Calculated properties

r²SCAN+rVV10 shifted to the HSE06 gap run on C8H5NO8U (C2/c) finished: direct-transition absorption onset at α = 1 × 10⁴ cm⁻¹ = 4.26 eV, calculated blueshift of the absorption onset from the bandgap = 0.02 eV, direct-transition absorption onset at α = 10 × 10⁴ cm⁻¹ = 5.01 eV, direct-transition absorption coefficient α(589 nm) = 0.00 per μm, ideal solar cell efficiency for a 0.5 μm thick absorber with direct absorption only = 0.0 %
r2SCAN run on Tb3Cu4Sn4 (Immm), 119Sn Mössbauer resonance finished: site-averaged isomer shift δIS (CaSnO3 or SnO2 reference) = 1.68 mm/s
r2SCAN run on SnTa3S6 (P63/mcm) finished: volume-specific absorption cross-section σ_abs/V of a small sphere in H₂O (400–700 nm) = 8.0 μm²/μm³, volume-specific absorption cross-section σ_abs/V of a small sphere in H₂O (700–1350 nm) = 2.0 μm²/μm³
r²SCAN shifted to the HSE06 gap run on ZnSb2O6 (P-31m) finished: direct-transition absorption onset at α = 1 × 10⁴ cm⁻¹ = 3.67 eV, calculated blueshift of the absorption onset from the bandgap = 0.20 eV, direct-transition absorption onset at α = 10 × 10⁴ cm⁻¹ = 5.35 eV, direct-transition absorption coefficient α(589 nm) = 0.00 per μm, ideal solar cell efficiency for a 0.5 μm thick absorber with direct absorption only = 0.6 %
r2SCAN run on In3Ga4Ge2 (P-62m) finished: number of 5s electrons per indium atom in filled states = 1.3, EF-referenced center of mass of the occupied In 5s partial DOS = -4.26 eV, number of 5p electrons per indium atom in filled states = 1.5, EF-referenced center of mass of the occupied In 5p partial DOS = -4.52 eV, number of 4s electrons per gallium atom in filled states = 1.2, EF-referenced center of mass of the occupied Ga 4s partial DOS = -5.42 eV
r2SCAN run on InSn3 (Immm) finished: DOS(EF) = 0.41 per eV per atom
r²SCAN+rVV10 run on KMgPO4·6H2O (Pmn21) finished: hull distance = 0.0 meV atom⁻¹, crystal binding energy relative to isolated atoms = 4.07 eV/atom, density ρ = 1.94 g/cm^3
r2SCAN run on CNAS (Ca3Al3NbSi2O14) finished: average volume of calcium atoms by Bader partitioning = 12.3 Å³, average volume of aluminum atoms by Bader partitioning = 3.5 Å³, average volume of niobium atoms by Bader partitioning = 8.7 Å³, average volume of silicon atoms by Bader partitioning = 2.8 Å³, average volume of oxygen atoms by Bader partitioning = 15.1 Å³